{"compound": "cesium thallium trichloride", "space_group": "Fm-3m", "system": "-1% [111] uniaxial strain", "method": "PBE", "mean atomic volume [Å^3/atom]": 36.4}
{"compound": "SnGe", "space_group": "P63mc", "method": "PW91", "remark": "doubtful: it includes the strain energy of another functional's geometry", "E_f [eV per atom]": 0.05}
{"compound": "LiBeP", "space_group": "P4/nmm", "system": "+1.5% biaxial strain parallel to (001), zero out-of-plane strain", "method": "PBEsol", "strain-induced change in total energy [meV per atom]": 3.157, "direction-averaged in-plane stress σ_ip (positive for tension) [GPa]": 2.604}
{"compound": "vacancy-ordered double perovskite cesium tin(IV) chloride", "space_group": "Fm-3m", "method": "GLLB-SC", "effective mass of electrons [m_e]": 0.86}
{"compound": "PtInGa", "space_group": "F-43m", "method": "PBE", "mean atomic volume [Å^3/atom]": 20.4}
{"compound": "HgCd2Zn2S5", "space_group": "R3m", "method": "PBE", "mean atomic volume [Å^3/atom]": 23.8}
{"compound": "vacancy-ordered double perovskite cesium tellurium chloride", "method": "r2SCANh", "calculated lowest direct bandgap [eV]": 3.641}
{"compound": "SiTiN", "space_group": "Pmn21", "method": "LDA", "calculated VBM–CBM gap [eV]": 0.00}
{"compound": "AuAgI2", "space_group": "R3m", "method": "HSE06", "calculated VBM–CBM gap [eV]": 1.31}
{"compound": "YAlZrO5", "space_group": "Amm2", "system": "at p = 6 GPa", "method": "PBEsol", "effective mass of electrons [m_e]": 0.64}
{"compound": "1T-tin diselenide", "method": "rSCAN", "calculated lowest direct bandgap [eV]": 1.180, "lab value": "smallest direct gap = 1.62 eV (CdI2 type, single crystal, 300 K, forbidden direct transitions, optical absorption edge)"}
{"compound": "Mn2NiZn", "space_group": "P4/mmm", "method": "PET-OMat-S (machine-learned potential)", "mean atomic volume [Å^3/atom]": 13.1}
{"compound": "lanthanum yttrium oxide", "space_group": "P-3m1", "system": "+1% biaxial strain parallel to (10-10), zero out-of-plane strain", "method": "MACE-MPA-0 (machine-learned potential)", "remark": "without LO-TO splitting", "highest optical phonon frequency at Γ [cm⁻¹]": 549}
{"compound": "Y6ScInN8", "space_group": "R-3m", "system": "-2% (10-10) biaxial strain", "method": "PBEsol", "strain-induced change in total energy [meV per atom]": 13.76, "direction-averaged in-plane stress σ_ip (positive for tension) [GPa]": -8.153}
{"compound": "iron(III) tantalate", "space_group": "P21/c", "system": "+1.2% [100] uniaxial strain", "method": "PBE", "maximum first-shell bond length around iron [Å]": 2.073, "mean transverse strain ε_trans [%]": -0.368}
{"compound": "Nb5MoC3N3", "space_group": "P3m1", "system": "+1.5% (0001) biaxial strain", "method": "SevenNet-l3i5 (machine-learned potential)", "mean atomic volume [Å^3/atom]": 11.2}
{"compound": "defect chalcopyrite HgAl2Se4", "system": "+1.5% (110) biaxial strain", "method": "HSE06@PBE", "calculated VBM–CBM gap [eV]": 2.30}
{"compound": "AuCoIn", "space_group": "P63/mmc", "method": "PBEsol", "electronic DOS in a window of about ±0.2 eV centered on the Fermi energy [states/eV per atom]": 0.961, "spin polarization near the Fermi level [%]": -45.55, "max. atomic spin moment m_s [μB]": 0.728}
{"compound": "Sn4PbGeTe6", "space_group": "C2/m", "method": "rSCAN", "calculated lowest direct bandgap [eV]": 0.344}
{"compound": "Zr2V2WRe", "space_group": "C2/m", "system": "under +4.5% shear between [010] and [100]", "method": "r2SCAN", "electronic DOS in a window of about ±0.2 eV centered on the Fermi energy [states/eV per atom]": 0.734}
{"compound": "Li6MgI8", "space_group": "Fm-3m", "method": "PBE", "calculated lowest direct bandgap [eV]": 3.566}
{"compound": "Sn2SSe3", "space_group": "P-3m1", "system": "ordered P-3m1 structure with 25% unlike-atom pairs", "method": "optB88-vdW", "remark": "doubtful: it includes the strain energy of another functional's geometry", "energy relative to the ordered P3m1 structure [meV per atom]": 0.217}
{"compound": "Ge5SSe2Te2", "space_group": "Cm", "method": "HSE06@PBE", "calculated lowest direct bandgap [eV]": 0.516}
{"compound": "InVSe4", "space_group": "P21/c", "system": "moments aligned ferromagnetically", "method": "PBE", "net magnetization [μB per atom]": 0.26}
{"compound": "Mo2SSe3", "system": "2D slab, +3.2% uniaxial strain along the shortest lattice vector, other dimensions fixed", "method": "PBE", "strain-induced change in total energy [meV per atom]": 10.27, "uniaxial stress (tension positive) [N/m]": 3.220}
{"compound": "Ga5AlN6", "space_group": "P31m", "system": "under uniaxial strain of +2% in the [11-20] direction, other dimensions fixed", "method": "PBE", "effective mass of electrons [m_e]": 0.18}
{"compound": "Cd4CF4", "space_group": "I4/mmm", "method": "SevenNet-l3i5 (machine-learned potential)", "bulk modulus [GPa]": 81}
{"compound": "SrZn2Sb2", "space_group": "P-3m1", "method": "PBEsol+D3(BJ)", "electronic DOS in a window of about ±0.2 eV centered on the Fermi energy [states/eV per atom]": 0.038}
{"compound": "Sn2S3Se", "space_group": "P3m1", "method": "PBE+D3(BJ)", "calculated VBM–CBM gap [eV]": 0.63}
{"compound": "Nb2AsP", "space_group": "Cc", "system": "+1.6% biaxial strain parallel to (001), zero out-of-plane strain", "method": "r2SCAN", "strain-induced change in total energy [meV per atom]": 11.39, "direction-averaged in-plane stress σ_ip (positive for tension) [GPa]": 6.792}
{"compound": "CdSn2GeO4", "space_group": "Cm", "system": "at p = 4.5 GPa", "method": "optB88-vdW", "effective mass of electrons [m_e]": 0.89}
{"compound": "Al4S3Se3", "space_group": "P2/m", "method": "PBE0@PBE", "calculated lowest direct bandgap [eV]": 2.009}